Simulation summary

La2Pd3P4 (P-4m2) was studied in r2SCAN meta-GGA, where its reflectance at a wavelength of 450 nm equals 43 %, its reflectance at a wavelength of 550 nm equals 40 %, its reflectance at a wavelength of 633 nm equals 37 % and its reflectance at a wavelength of 650 nm equals 37 %. CaSc6Se8 (Fm-3m) was studied in r2SCAN meta-GGA, where its reflectance at a wavelength of 450 nm equals 29 %, its reflectance at a wavelength of 550 nm equals 15 %, its reflectance at a wavelength of 633 nm equals 6 % and its reflectance at a wavelength of 650 nm equals 5 %.